Task: estimate the transition-state theory on optB88-vdW//r²SCAN+rVV10 result for tricarbonyl(trimethylenemethane)ruthenium adsorbed on a full inhibitor layer of methanesulfonic acid (bound by MeSO3H + OH* → CH3SO3* + H2O; 3.4 per nm²), less one molecule per cell, on amorphous SiO2 with 4.1 OH per nm² (1.45 nm² cell, gas at 10 Pa) (remark: not checked against measurements; one patch of a glass that a learned potential made; the slab has a lower form; with estimated vibrations).
Answer: common logarithm of the fraction of sites occupied by the intact molecule at equilibrium at 250 °C, disregarding reactions -4.3

Task: estimate the transition-state theory on rev-vdW-DF2//r²SCAN+rVV10 result for bis(ethylcyclopentadienyl)ruthenium adsorbed on Cu(111) (clean surface) (surface cell area 0.88 nm², p = 10 Pa) (remark: this method missed its lab check on desorption).
Answer: common logarithm of the fraction of sites occupied by the intact molecule at equilibrium at 250 °C, disregarding reactions -4.6

Task: estimate the transition-state theory on rev-vdW-DF2//r²SCAN+rVV10 result for MoO2Cl2 adsorbed on a full inhibitor layer of (dimethylamino)trimethylsilane (bound by SiMe3(NMe2) + H* → SiC3H9* + C2H7N; 2.7 per nm²), less one molecule per cell, on amorphous Al2O3 surface with an OH density of 7.2 nm⁻² (surface cell area 1.11 nm², p = 10 Pa) (remark: not checked against measurements; one patch of a glass that a learned potential made; the slab has a lower form; with estimated vibrations).
Answer: common logarithm of the fraction of sites occupied by the intact molecule at equilibrium at 400 °C, disregarding reactions -3.9

Q: What does transition-state theory on r²SCAN+rVV10 give for Hf(NO3)4 adsorbed on clean TiN(100) surface (surface cell area 1.16 nm², p = 10 Pa) (remark: not checked against measurements; a lower, reacted state exists; the adsorbed molecule has a nearly broken bond)?
A: The common logarithm of the fraction of sites occupied by the intact molecule at equilibrium at 250 °C, disregarding reactions is 0.0.

Task: estimate the transition-state theory on ωB97M-V//r²SCAN+rVV10 result for tetrakis(dimethylamido)zirconium adsorbed on a full inhibitor layer of acetic acid (bound by AcOH + OH* → C2H3O2* + H2O; 4.5 per nm²), less one molecule per cell, on hydroxylated monoclinic ZrO2(-111), with 4.5 bridging OH per nm² (1.33 nm² cell, gas at 10 Pa) (remark: not checked against measurements; with estimated vibrations).
Answer: common logarithm of the fraction of sites occupied by the intact molecule at equilibrium at 250 °C, disregarding reactions -6.8

Task: estimate the transition-state theory on ωB97M-V//r²SCAN+rVV10 result for WOCl4 adsorbed on amorphous Si3N4 with 4.3 NH2 and 4.3 NH per nm² (1.16 nm² cell, gas at 10 Pa) (remark: not checked against measurements; includes a surface proton's move; one patch of a glass that a learned potential made; the slab has a lower form).
Answer: common logarithm of the fraction of sites occupied by the intact molecule at equilibrium at 250 °C, disregarding reactions 0.0

Task: estimate the transition-state theory on r²SCAN+rVV10 result for tricarbonyl(cycloheptatriene)molybdenum adsorbed on a full inhibitor layer of acetylacetone (enol) (bound by Hacac → C5H7O2* + ½ H2; 2.7 per nm²), less one molecule per cell, on W(110) (clean surface) (surface cell area 1.48 nm², p = 10 Pa) (remark: not checked against measurements; with estimated vibrations).
Answer: common logarithm of the fraction of sites occupied by the intact molecule at equilibrium at 250 °C, disregarding reactions 0.0

Task: estimate the transition-state theory on r²SCAN+rVV10 result for (2,4-dimethylpentadienyl)(ethylcyclopentadienyl)ruthenium adsorbed on a full inhibitor layer of 3-hexyne (bound by hexyne → C6H9* + ½ H2; 3.2 per nm²) on bare Ru(0001) (1.57 nm² cell, gas at 10 Pa) (remark: not checked against measurements; with estimated vibrations).
Answer: common logarithm of the fraction of sites occupied by the intact molecule at equilibrium at 250 °C, disregarding reactions -9.0

Task: estimate the transition-state theory on ωB97M-V//r²SCAN+rVV10 result for MoO2Br2 adsorbed on AlN(0001) with 3/4 ML NH2 and 1/4 ML NH3 on the top-layer Al atoms (surface cell area 1.00 nm², p = 10 Pa) (remark: not checked against measurements; includes a surface proton's move; the polar slab has an unscreened field).
Answer: common logarithm of the fraction of sites occupied by the intact molecule at equilibrium at 250 °C, disregarding reactions -9.6

Task: estimate the transition-state theory on rev-vdW-DF2//r²SCAN+rVV10 result for dicarbonyl(cyclopentadienyl)(ethyl)ruthenium adsorbed on amorphous TiO2 with 4.1 OH per nm² (1.46 nm² cell, gas at 10 Pa) (remark: not checked against measurements; one patch of a glass that a learned potential made).
Answer: common logarithm of the fraction of sites occupied by the intact molecule at equilibrium at 250 °C, disregarding reactions -7.0

Task: estimate the transition-state theory on rev-vdW-DF2//r²SCAN+rVV10 result for Mo(C6H6)2 adsorbed on a full inhibitor layer of acetic acid (bound by AcOH → C2H3O* + O* + ½ H2; 3.9 per nm²), less one molecule per cell, on Mo(110) (clean surface) (surface cell area 1.54 nm², p = 10 Pa) (remark: not checked against measurements; a structure isn't fully relaxed; with estimated vibrations).
Answer: common logarithm of the fraction of sites occupied by the intact molecule at equilibrium at 250 °C, disregarding reactions -3.8

Q: What does transition-state theory on HSE06-D3(BJ)//r²SCAN+rVV10 give for MoCl5 adsorbed on a full inhibitor layer of acetic acid (bound by AcOH + OH* → C2H3O2* + H2O; 6.7 per nm²) on amorphous HfO2 surface with an OH density of 6.7 nm⁻² (surface cell area 1.19 nm², p = 10 Pa) (remark: not checked against measurements; one patch of a glass that a learned potential made; with estimated vibrations)?
A: The common logarithm of the fraction of sites occupied by the intact molecule at equilibrium at 400 °C, disregarding reactions is -4.9.